1. Ta$_3$NbTi$_2$C$_6$ in #156, Sc$_\text{Ti}$ (site 1 of 2), sublattice concentration 1/8: OFR2 density of states within about 0.4 eV of the Fermi level 0.309 states/eV per atom
2. IrSn$_4$ in #12, neutral H$_\text{i}$, 30-atom cell, Ir-rich growth conditions: r2SCAN defect formation energy 0.61 eV
3. Ti$_3$Ga$_2$N in #213: HSE06 (remark: doubtful: it includes the strain energy of another functional's geometry) energy of formation -0.99 eV per atom
4. SrAgBiSe$_3$(010) surface in #11, 6.3 Å thick layer: r2SCAN+D3(BJ) electron affinity 3.81 eV
5. Bi$_3$AsS$_3$ in #11: HSE06 energy of formation -0.21 eV per atom
6. Zr$_3$Ti$_2$Ag in #123: HISS density of states within about 0.4 eV of the Fermi level 0.771 states/eV per atom
7. Sc$_5$Co$_2$ in #15: BEEF-vdW density of states within about 0.4 eV of the Fermi level 1.149 states/eV per atom
8. Cs$_6$KNaS$_4$ in #121: WC (remark: doubtful: the cell and its end members may not have kept one structure) energy of mixing from Cs3KS2 and Cs3NaS2 in the P-4m2 structure -1.369 meV/atom